DFT results

Crystal; Space group; System; Functional; Result
HgMn₂Sn; Pmmm, orthorhombic; biaxially strained by +1.5% in the (100) plane; PBE; "longest Sn–neighbour distance in the first coordination sphere 3.110 Å; perpendicular strain ε⊥ along the (100) normal -1.645 %"
α-tin selenide; -; -; rev-vdW-DF2; longest Sn–neighbour distance in the first coordination sphere 2.826 Å
Sn3SiGe4; Cm; +1% biaxial strain in the (001) plane; PBE; "longest Sn–neighbour distance in the first coordination sphere 2.818 Å; perpendicular strain ε⊥ along the (001) normal -0.682 %"
La₂MnO₆Sn; C2/m, monoclinic; -1% [100] uniaxial strain; PBEsol; "longest Sn–neighbour distance in the first coordination sphere 2.082 Å; average lateral strain 0.293 %"
SnSiO4; Cmmm; -0.75% biaxial strain in the (001) plane; PBE; "longest Sn–neighbour distance in the first coordination sphere 2.086 Å; perpendicular strain ε⊥ along the (001) normal 0.510 %"
ordered Si₀.₅Sn₀.₅; Cm, monoclinic; +0.75% [010] uniaxial strain; r2SCAN; "longest Sn–neighbour distance in the first coordination sphere 2.823 Å; average lateral strain -0.158 %"
Mg₁₄SbSn; Amm2, orthorhombic; -; PBEsol; longest Sn–neighbour distance in the first coordination sphere 3.401 Å
ordered Sn₀.₂Si₀.₈C; Imm2, orthorhombic; biaxially strained by -3% in the (001) plane; PBE; "longest Sn–neighbour distance in the first coordination sphere 2.139 Å; perpendicular strain ε⊥ along the (001) normal 2.067 %"
Ge₆Si₅Sn; C2, monoclinic; +1% [010] uniaxial strain; PBEsol; "longest Sn–neighbour distance in the first coordination sphere 2.605 Å; average lateral strain -0.280 %"
ordered Sn₀.₂₅Ge₀.₇₅Se; Pm, monoclinic; biaxially strained by -1.5% in the (001) plane; rev-vdW-DF2; "longest Sn–neighbour distance in the first coordination sphere 2.819 Å; perpendicular strain ε⊥ along the (001) normal 0.635 %"
Cu₄In₃Sn; Pmm2, orthorhombic; -1% [100] uniaxial strain; PBE; "longest Sn–neighbour distance in the first coordination sphere 2.821 Å; average lateral strain 0.318 %"
SnSi7; Amm2; +1% biaxial strain in the (001) plane; r2SCAN; "longest Sn–neighbour distance in the first coordination sphere 2.544 Å; perpendicular strain ε⊥ along the (001) normal -0.761 %"